| crystal | symmetry | system | theory | remark | result |
|---|---|---|---|---|---|
| diamond(100)-(2×1), with one H on each dimer atom, after adsorbing 1.0 O per nm² | - | removal of one surface atom as CO(g), surface unit cell of 1.01 nm² | RPBE//r2SCAN+rVV10 | not checked against measurements; a rebuilt layer, which a real surface needn't reach; an upper bound | removal energy at the easiest site found, with any ligands taken from the surface 3.36 eV |
| O-covered Ir(111) (0.25 ML, fcc sites, 2×2) | - | N atom (in C4H12N2Si; bonded to 2 C and Si, and to Ir of the surface) of reacted SiH2(NMe2)2 (split into C4H12N2Si (on Ir and O), H (on O) and H (on Ir)), θ = 0.98 nm⁻² | RPBE ΔSCF on r2SCAN+rVV10 geometries | not checked against measurements; other products may be lower | core-level N 1s binding-energy shift (relative to N bonded to 2 C and Si in gaseous SiH2(NMe2)2, after adding the adsorbate-free surface's work function) 0.42 eV |
| Ni2Al3 intermetallic | No. 164 | B_i migration, resting configuration: B substituting for Ni, displaced Ni atom pushed off its site, maximum-diffusivity direction within the (001) plane, P_B2H6 = P_H2 = 1 bar, dilute solution assumed, no compound formed | RPBE + harmonic transition-state theory on rescaled r2SCAN geometries and vibrations | not checked against measurements; the lowest interstitial has a host atom off its site, which may take a high barrier to reach; in the undisturbed crystal it would dissolve less, bind to vacancies more strongly and perhaps move faster; reaching this path from the most stable site may cost more | log10 permeability in atoms/(m·s) at 100 °C -3.4; log10 permeability in atoms/(m·s) at 400 °C 10.6 |
| the aqueous reaction H2O + ZrF3(NH2) → NH3 + ZrF3(OH) | - | undissociated molecules at 1 mol/L in pure water, no explicit solvent | ωB97M-V/C-PCM//B3LYP-D4 | checked against only a few measurements | Gibbs free energy of reaction at 25 °C -71.2 kJ/mol |
| Ru2Al3 intermetallic | No. 139 | B_i defect, B incorporated from B2H6 with loss of H2, at its preferred site coordinated to 2 Al and 4 Ru | PBEsol on rescaled r2SCAN geometries | not checked against measurements | solution energy without ZPE correction 0.97 eV; heat of solution with the ZPE correction calculated in r2SCAN 0.66 eV |
| amorphous In-Ga-Zn oxide (In:Ga:Zn = 1:2:1) | - | Zn atom (bonded to 4 O at 1.97 to 2.07 Å), defect-free, quenched sample 5 | LAK on r2SCAN geometries | such values missed their lab check; a learned potential made the glass | ⁶⁷Zn C_Q 17.1 MHz |
| subsurface N interstitial at the Rh(211) stepped surface | - | least strongly bound atom of the N adlayer (5.6 nm⁻², 4 per cell), lowest-energy site at a depth of up to 2.15 Å, other adatoms remaining on the surface | rev-vdW-DF2 | - | h_N above the clean-surface top atomic plane -0.55 angstrom; d_min(N–Rh) 1.86 angstrom; distance between N and its nearest N neighbour in the adsorbed layer 3.24 angstrom; net Bader charge of N -0.75 e |
| polar o-ZrO2 co-doped on the cation sublattice with Sc (6.25%) and W (3.12%) | - | zero external stress, single Zr29Sc2WO64 SQS cell, concerted ferroelectric switching by O migration across the cation layers via Pbcm | r2SCAN | the same calculation in r2SCAN+rVV10 missed its lab check; real films switch at far lower fields | intrinsic coercive field from max. dE/dP along the path, forward switching 14.8 MV/cm; intrinsic coercive field for backward switching, from the steepest slope of the energy path 14.8 MV/cm |